DFT results

Formula; Symmetry; System; experiment; Theory; Computed VBM–CBM gap [eV]
TiLa2SrO6; R-3; keeping the CaLa2TiO6 lattice; -; GGA-PBEsol; 3.30
InSrCsI6; P312; -; -; M05; 3.65
Nb2RuN; P-6m2; -; -; r2SCAN+rVV10; 0.00
YOBr; R-3m; on the lattice of YOCl; -; DSH; 6.06
KHBr2; R-3m; -; -; DD-r2SCANH; 7.77
SnGa2Te; I-42d; -; -; evGW@r2SCAN; 0.78
CuInS2; P-4m2; on the lattice of CuInSe2; unstrained CuInS2 (chalcopyrite, I-42d): band gap 1.53 eV (300 K); HSE12s; 1.03
In2Tl3Cl2Br3; Cm; under biaxial strain of -2.4% in the (001) plane; -; r²SCAN; 1.76